DFT results

- SrAlSi$_5$O$_2$N$_7$ (space group #1): r2SCAN meta-GGA elastic stiffness C24 -0.1 GPa, elastic stiffness C25 -3.7 GPa, elastic stiffness C26 -9.2 GPa, elastic stiffness C34 24.9 GPa, elastic stiffness C35 -11.3 GPa, elastic stiffness C36 0.3 GPa